Simulation summary

reactant-side complex (gas-phase ligand exchange, MoO2F2 + Al(CH3)3 → MoO2(CH3)F + Al(CH3)2F), calculated as a singlet | ωB97X-D3(BJ) | ΔS(298 K, 1 bar) relative to separated reactants: -178.0 J/(mol K) | O···Al separation in the additional bonding contact between the reactants: 1.95 angstrom | Mayer bond order of the extra oxygen–aluminum bond connecting the two reactant fragments: 0.46 | Hirshfeld partial charge summed over the first reactant's atoms: 0.09 e
the reactant complex of the gas-phase reaction HfCpCl3 + Si(OOH)(OSiH3)3 → Hf(OOSi(OSiH3)3)CpCl2 + HCl, singlet; second reactant: a molecular model of a hydroperoxide; surface modeled: silica | ωB97X-D3(BJ) | ΔS(298 K, 1 bar) relative to separated reactants: -250.8 J/(mol K) | Hf···O separation in the additional bonding contact between the reactants: 2.33 angstrom | Mayer bond order of the extra hafnium–oxygen bond connecting the two reactant fragments: 0.28 | Hf···H separation in the additional bonding contact between the reactants: 2.45 angstrom | Mayer bond order of the extra hafnium–hydrogen bond connecting the two reactant fragments: 0.14 | Hirshfeld partial charge summed over the first reactant's atoms: -0.08 e
reactant-side complex (gas-phase ligand exchange, WO2Cl2 + BH3 → WH(O)2Cl + BH2Cl), calculated as a singlet | ωB97X-D3(BJ) | ΔS(298 K, 1 bar) relative to separated reactants: -145.0 J/(mol K) | W···B separation in the additional bonding contact between the reactants: 2.42 angstrom | Mayer bond order of the extra tungsten–boron bond connecting the two reactant fragments: 0.28 | O···B separation in the additional bonding contact between the reactants: 1.49 angstrom | Mayer bond order of the extra oxygen–boron bond connecting the two reactant fragments: 0.77 | Hirshfeld partial charge summed over the first reactant's atoms: 0.08 e
reactant complex of the gas-phase ligand exchange Ni(CH2CHCH2)Cp + AlH3 → NiHCp + AlH2(CH2CHCH2), calculated as a singlet | ωB97X-D3(BJ) | ΔS(298 K, 1 bar) relative to separated reactants: -150.4 J/(mol K) | Ni···Al separation in the additional bonding contact between the reactants: 2.55 angstrom | Mayer bond order of the extra nickel–aluminum bond connecting the two reactant fragments: 0.28 | C···Al separation in the additional bonding contact between the reactants: 2.10 angstrom | Mayer bond order of the extra carbon–aluminum bond connecting the two reactant fragments: 0.58 | Hirshfeld partial charge summed over the first reactant's atoms: 0.13 e
the reactant complex of the gas-phase reaction HfI4 + Si(OH)(OSiH3)3 → Hf(OH)I3 + SiI(OSiH3)3, singlet; second reactant: a molecular model of a lone silanol; surface modeled: silica | ωB97X-D3(BJ) | ΔS(298 K, 1 bar) relative to separated reactants: -228.2 J/(mol K) | Hf···O separation in the additional bonding contact between the reactants: 2.33 angstrom | Mayer bond order of the extra hafnium–oxygen bond connecting the two reactant fragments: 0.28 | Hirshfeld partial charge summed over the first reactant's atoms: -0.19 e
pre-reaction complex of the gas-phase reaction Si(OCH3)3(CH2CH2CH3) + Si(OH)(OSiH3)3 → Si(OCH3)2(CH2CH2CH3)(OSi(OSiH3)3) + CH3OH, singlet; second reactant: a molecular model of a lone silanol; surface modeled: silica | ωB97X-D3(BJ) | ΔS(298 K, 1 bar) relative to separated reactants: -226.2 J/(mol K) | Hirshfeld partial charge summed over the first reactant's atoms: 0.18 e
reactant-side complex (gas-phase ligand exchange, Al(CH3)2Cl + Zn(C2H5)2 → Al(C2H5)(CH3)Cl + Zn(C2H5)(CH3)), calculated as a singlet | ωB97X-D3(BJ) | ΔS(298 K, 1 bar) relative to separated reactants: -185.6 J/(mol K) | Cl···Zn separation in the additional bonding contact between the reactants: 2.46 angstrom | Mayer bond order of the extra chlorine–zinc bond connecting the two reactant fragments: 0.45 | Hirshfeld partial charge summed over the first reactant's atoms: -0.17 e
post-reaction complex of the silylation MoOF4 + SiH4 → MoO(SiH3)F3 + HF in the gas phase, calculated as a singlet | ωB97X-D3(BJ) | ΔS(298 K, 1 bar) relative to separated reactants: -103.5 J/(mol K) | Hirshfeld partial charge summed over the first reactant's atoms: -0.23 e